DFT results

At the r2SCAN+U level, FeBa2TeO6 in I4/mmm, no. 139 shows an energy above the convex hull of competing phases of 11 meV atom⁻¹. At the AFQMC on cohesion (against r2SCAN) level, Ca2NCl in R-3m, no. 166 shows an AFQMC correction to the cohesive energy of -0.17 eV atom⁻¹. According to r2SCAN+U+rVV10, Mn2F5 in C2/c, no. 15 has a formation enthalpy of -2.84 eV atom⁻¹. According to DFT-PBE, IrDySb in P-62m, no. 189 (remark: 4f moments left out) has a total magnetic moment per atom of 0.00 Bohr magnetons per atom. At the DFT-r2SCAN level, Ir4Ni2TiHf in I4/mmm, no. 139 shows a formation enthalpy of -0.68 eV atom⁻¹. At the DFT-r2SCAN level, PaCrBa2O6 in P4/mbm, no. 127 shows a largest atom-resolved magnetic moment of 2.45 μ_B, a J_s of 0.00 T and an energy advantage of parallel spin alignment over the best alternative arrangement of -62 meV per magnetic atom. According to r2SCAN+rVV10, HfSiS in P4/nmm has a total magnetic moment per atom of 0.00 Bohr magnetons per atom. According to DFT-r2SCAN, CrLi3O4 in Pmn21, no. 31 has a computed minimum direct band gap of 0.46 eV.